free-standing θ-Al2O3(100) slab (C2/m) with 6 cation layers, hkl for a 11.8 × 2.9 × 5.6 Å cell, 2×1 in-plane cell, +5 H2O per face per 33 Å²
functional: r²SCAN on r²SCAN+rVV10 geometries
remark: not checked against measurements
energy relative to bulk corundum (α phase, R-3c) and isolated H2O at 0 K: -110.9 meV per cation
energy of the crystal that it was cut from relative to the bulk α (corundum, R-3c) phase: 54.6 meV per cation